Computed values

| formula | case | method | remark | thermochemical threshold Eth(0 K) [eV] |
|---|---|---|---|---|
| gas-phase dissociative ionization e⁻ + RuH(iPr-amd)(CO)2 → RuH(iPr-amd)(CO)⁺ + CO + 2 e⁻ | iPr-amd: N,N'-diisopropylacetamidinato | r²SCAN-D4//ωB97X-D3(BJ) | not checked against measurements | 9.01 |